1. glassy InGaZnO$_4$, O atom (bonded to 2 Ga and 1 Zn; 3.32 Å from the defect) at interstitial H (charge +1; as a hydroxyl; nearest metals In at 2.5 Å, Ga at 2.6 Å, Ga at 2.7 Å, Zn at 2.7 Å and In at 3.0 Å): HSE06 on r²SCAN geometries (remark: such values missed their lab check; a learned potential made the glass) ¹⁷O quadrupolar coupling constant C_Q 4.89 MHz